Simulation summary

Task: estimate the r²SCAN result for the neutral O vacancy (next to 3 Ge) in SnGeO4 [Pmn21] (24-site supercell).
Answer: calculated largest gap near E_F 0.638 eV and calculated ε(lowest unoccupied) − ε(highest occupied) 0.638 eV

Task: estimate the r²SCAN result for WMoO6 [Pc].
Answer: calculated largest gap near E_F 2.196 eV and calculated ε(lowest unoccupied) − ε(highest occupied) 2.196 eV

Q: What does HSE give for La5YO9 [P3m1]?
A: The calculated largest gap near E_F is 5.392 eV and the calculated ε(lowest unoccupied) − ε(highest occupied) is 5.392 eV.

Q: What does DFT-LDA give for Se substituting for P in TiPI [P3m1] (1 out of 9) (remark: doubtful: the run may have ended in a false, metastable or unconverged electronic or spin state)?
A: The calculated largest gap near E_F is 0.699 eV.

Q: What does DFT-LDA give for Sc3InN4 [R-3m]?
A: The calculated largest gap near E_F is 0.531 eV and the calculated ε(lowest unoccupied) − ε(highest occupied) is 0.531 eV.

Task: estimate the HSEsol result for the neutral O vacancy (next to 2 Sn and 1 Ti) in TiSnO4 [Pmn21] (24-site supercell).
Answer: calculated largest gap near E_F 2.025 eV and calculated ε(lowest unoccupied) − ε(highest occupied) 2.025 eV

Task: estimate the GGA-PBE result for a neutral O vacancy (site 3 of 8) in Hf2TiGeO8 [Cm] (36-atom cell).
Answer: calculated largest gap near E_F 1.866 eV and calculated ε(lowest unoccupied) − ε(highest occupied) 1.866 eV

Q: What does BLYP give for Zn5S4Te [I-4m2]?
A: The calculated largest gap near E_F is 1.093 eV and the calculated ε(lowest unoccupied) − ε(highest occupied) is 1.093 eV.

Q: What does HSE give for neutral interstitial O in thorite (ThSiO4) (36-site supercell)?
A: The calculated largest gap near E_F is 6.665 eV and the calculated ε(lowest unoccupied) − ε(highest occupied) is 6.665 eV.

Task: estimate the GGA-PBEsol result for Al2SbAs [P-4m2].
Answer: calculated largest gap near E_F 0.606 eV and calculated ε(lowest unoccupied) − ε(highest occupied) 0.606 eV

Q: What does HSE give for a neutral Pt-on-Ge antisite in Ti2Pt2GeSi [P-4m2] (under -0.75% of biaxial strain in the (001) plane, 48-atom cell)?
A: The calculated largest gap near E_F is 0.738 eV, the calculated ε(lowest unoccupied) − ε(highest occupied) is 0.000 eV, the total spin magnetic moment of the cell is 2 Bohr magnetons and the highest spin moment of any atom is 0.189 Bohr magnetons.

Q: What does GGA-PBE give for B substituting for C (site 2 of 5) in TiSi4C5 [R3m] (1 out of 20)?
A: The calculated largest gap near E_F is 0.493 eV and the calculated ε(lowest unoccupied) − ε(highest occupied) is 0.000 eV.